Simulation summary

Task: estimate the r²SCAN result for CoCuPt (P4/nmm, no. 129).
Answer: absorption of a small sphere in water (400 to 700 nm) 15 μm²/μm³ and absorption of a small sphere in water (700 to 1350 nm) 3.3 μm²/μm³

Q: What does r²SCAN+rVV10 give for C₁₆H₁₈Cl₂N₄ (P-1, no. 2)?
A: The energy above hull is 263 meV/atom, the cohesive energy is 4.73 eV/atom and the density is 1.48 g/cm³.

Task: estimate the r²SCAN+rVV10 result for NiSe₃Te₄Y₈ (R-3m, no. 166).
Answer: interband ε2 (3 eV) 5.3 and interband ε2 (5 eV) 9.3

Q: What does r²SCAN give for F₆K₂NaZn (Fm-3m, no. 225)?
A: The volume is 14.0 Å³/atom.

Q: What does r²SCAN give for CMg₂Sc₆ (Fm-3m, no. 225)?
A: The electrons per atom (filled shells, Sc 3d) is 1.9, the band centre from the Fermi level (filled shells, Sc 3d) is -1.15 eV, the electrons per atom (filled shells, C 2p) is 3.5 and the band centre from the Fermi level (filled shells, C 2p) is -3.01 eV.

Q: What does r²SCAN give for Au₂Ga₂MgZn₂ (C2/m, no. 12)?
A: The states at the Fermi level per eV per atom of its element (Au 5d) is 0.060, the states at the Fermi level per eV per atom of its element (Zn 3d) is 0.005, the states at the Fermi level per eV per atom of its element (Ga 4s) is 0.060 and the states at the Fermi level per eV per atom of its element (Ga 4p) is 0.32.

Q: What does r²SCAN+rVV10 give for La12Co5S (C2/m)?
A: The mean Bader basin volume (La) is 32.8 Å³, the mean Bader basin volume (Co) is 23.9 Å³ and the mean Bader basin volume (S) is 25.8 Å³.

Q: What does r²SCAN give for NpO₅Pb₂ (Immm, no. 71)?
A: The energy above hull is 2 meV/atom, the cohesive energy is 5.22 eV/atom, the density is 9.27 g/cm³ and the formation energy with spin-orbit coupling is -2.145 eV/atom.

Task: estimate the r²SCAN+U result for CuF₆PdTl₂ (I4/mmm, no. 139).
Answer: calculated band gap 1.47 eV

Task: estimate the r²SCAN result for K3B5O8(OH)2 (Fdd2).
Answer: mean electron mass 0.59 m_e

Q: What does r²SCAN give for Co₉Hf₂Sc (R-3m, no. 166)?
A: The resistivity times mean free path along worst axis is 19.8 ×10⁻¹⁶ Ω m² and the spin polarisation of current is 57 %.

Task: estimate the r²SCAN+rVV10 result for BaLiSb (P6₃/mmc, no. 194).
Answer: mean Bader charge (Li) 0.86 e, mean Bader charge (Ba) 1.29 e and mean Bader charge (Sb) -2.14 e

Q: What does r²SCAN+U give for Cl₂Cu₂O₆PbTe₂ (P2₁, no. 4)?
A: The electrons per atom (filled shells, Pb 6s) is 1.9, the band centre from the valence band top (filled shells, Pb 6s) is -5.57 eV, the electrons per atom (filled shells, Pb 6p) is 0.9, the band centre from the valence band top (filled shells, Pb 6p) is -3.00 eV, the electrons per atom (filled shells, Cu 3d) is 9.2 and the band centre from the valence band top (filled shells, Cu 3d) is -3.48 eV.

Task: estimate the r²SCAN result for CuLaMgSn₂ (I-4m2, no. 119).
Answer: resistivity times mean free path along worst axis 28.9 ×10⁻¹⁶ Ω m²

Task: estimate the r²SCAN result for FeNiAl5 (Amm2).
Answer: plasma frequency 1.91 eV, rms Fermi velocity 3.33 ×10⁵ m/s, resistivity times mean free path 48.9 ×10⁻¹⁶ Ω m², lowest plasma frequency 1.46 eV, highest plasma frequency 2.27 eV and resistivity times mean free path along best axis 37.7 ×10⁻¹⁶ Ω m²

Task: estimate the r²SCAN result for Ag₃Mg₂Pd₄ (C2/m, no. 12).
Answer: bulk modulus 121 GPa